First-principles data

bare TiO2 rutile (110) surface, surface Ti atom (bonded to 5 O, and to O of the adsorbate; 1.2 Å below the adsorbate-free surface's top heavy atom) beside the adsorbed product of the step MoO2Cl2 → MoO2Cl* + Cl*, adsorption density 0.87 nm⁻² by r2SCAN ΔSCF on r2SCAN+rVV10 geometries (remark: its lab check passed, but had no case like this; its calibration, in a metal, may not carry over; the product may have lower forms; less sure for a transition metal in a compound) -> core-level Ti 2p3/2 binding energy (from the vacuum level of the adsorbate-free surface, calibrated to one measured line) 464.00 eV
clean TiN(100), surface Ti atom (bonded to 5 N, and to Br of the adsorbate; level with the adsorbate-free surface's top heavy atom) beside reacted HBr (split into Br (on Ti) and H (on Ti)), adsorption density 0.86 nm⁻² by r2SCAN ΔSCF on r2SCAN+rVV10 geometries (remark: its lab check passed, but had no case like this; its calibration, in a metal, may not carry over; other products may be lower) -> core-level Ti 2p3/2 binding energy (from the Fermi level, calibrated to one measured line) 455.19 eV
bare (001) surface of C54-TiSi2, surface Ti atom (bonded to 8 Si, and to F of the adsorbate; 0.1 Å above the adsorbate-free surface's top heavy atom; one of 4 alike) beside reacted MoF6 (split into F4Mo (on Si and Ti) and 2 × F (on Ti)), adsorption density 0.64 nm⁻² by RPBE ΔSCF on r2SCAN+rVV10 geometries (remark: its lab check passed, but had no case like this; the thin slab distorts; the surface is metastable, as it has a lower form; its calibration, in a metal, may not carry over; other products may be lower) -> core-level Ti 2p3/2 binding energy (from the Fermi level, calibrated to one measured line) 454.26 eV
monoclinic HfO2(010) between TiN(001) electrodes with 3.7 more O per nm², Ti atom (bonded to 2 O at 1.93 to 2.21 Å and 4 N at 2.02 to 2.25 Å; bonded to the added O; in the electrode's outer plane) at O on N's site (in the electrode's outer plane) in a stack by LAK ΔSCF on r2SCAN geometries (remark: atoms' shifts narrowly missed their lab check; one small model of the interface) -> core-level Ti 2p3/2 binding energy (from the Fermi level, calibrated to one measured line) 455.81 eV, core-level Ti 2p binding-energy shift (relative to the mean line inside the electrode without the defect) 0.98 eV